DFT results

Within DD-r2SCAN, Sn_Hf in monoclinic HfO2 in P21/c (in its lowest form at each charge) (remark: not checked against measurements) is found to have a ΔV_rel (q = +1, EF = EV) of 0.4 Å3 and a charge-state +1 relaxation volume, Fermi level pinned to the conduction band edge of 1.6 Å3.
Within r2SCAN with semicore states, an O atom (bonded to 1 In, 1 Ga and 1 Zn at 1.85 to 2.05 Å) in amorphous In-Ga-Zn oxide (In:Ga:Zn = 2:1:1) (defect-free, quenched sample 7) (remark: such values missed their lab check; a learned potential made the glass; the sign means little, as η is near 1) is found to have a NQCC C_Q for ¹⁷O of 3.69 MHz.